## MgLiCl₃ in R-3
DFT (LDA) results
depth of absorption at 30.4 nm by TDDFT: 341.9 nm
depth of absorption at 58.4 nm by TDDFT: 12.4 nm
reflectance at 30.4 nm by TDDFT: 0.26 %
reflectance at 58.4 nm by TDDFT: 8.8 %
depth of absorption at 30.4 nm over that at 58.4 nm: 27.6

## wurtzite silicon carbide
DFT (r2SCAN) results
depth of absorption at 30.4 nm by TDDFT: 50.5 nm
depth of absorption at 58.4 nm by TDDFT: 10.1 nm
reflectance at 30.4 nm by TDDFT: 0.78 %
reflectance at 58.4 nm by TDDFT: 40.9 %

## IrTa₆Si in Pm-3
DFT (LDA) results
depth of absorption at 30.4 nm by TDDFT: 5.8 nm
depth of absorption at 58.4 nm by TDDFT: 8.8 nm
reflectance at 30.4 nm by TDDFT: 3.96 %
reflectance at 58.4 nm by TDDFT: 31.5 %

## AlBe₄Pt in F-43m
DFT (r2SCAN) results
depth of absorption at 30.4 nm by TDDFT: 28.4 nm
depth of absorption at 58.4 nm by TDDFT: 14.9 nm
reflectance at 30.4 nm by TDDFT: 0.46 %
reflectance at 58.4 nm by TDDFT: 20.6 %

## Gd₂H₄S in R-3m
DFT (r2SCAN) results
depth of absorption at 30.4 nm by TDDFT: 19.4 nm
depth of absorption at 58.4 nm by TDDFT: 20.5 nm
reflectance at 30.4 nm by TDDFT: 1.16 %
reflectance at 58.4 nm by TDDFT: 3.6 %
depth of absorption at 30.4 nm over that at 58.4 nm: 0.90

## BeHCl in I-4m2
DFT (LDA) results
depth of absorption at 30.4 nm by TDDFT: 287.6 nm
depth of absorption at 58.4 nm by TDDFT: 13.8 nm
reflectance at 30.4 nm by TDDFT: 0.26 %
reflectance at 58.4 nm by TDDFT: 7.2 %
depth of absorption at 30.4 nm over that at 58.4 nm: 20.9

## Rh₆MoLi in P-6m2
DFT (r2SCAN) results
depth of absorption at 30.4 nm by TDDFT: 11.2 nm
depth of absorption at 58.4 nm by TDDFT: 4.6 nm
reflectance at 30.4 nm by TDDFT: 1.72 %
reflectance at 58.4 nm by TDDFT: 22.6 %

## Re2PtC in P-6m2
DFT (r2SCAN) results
depth of absorption at 30.4 nm by TDDFT: 19.9 nm
depth of absorption at 58.4 nm by TDDFT: 4.1 nm
reflectance at 30.4 nm by TDDFT: 1.11 %
reflectance at 58.4 nm by TDDFT: 34.9 %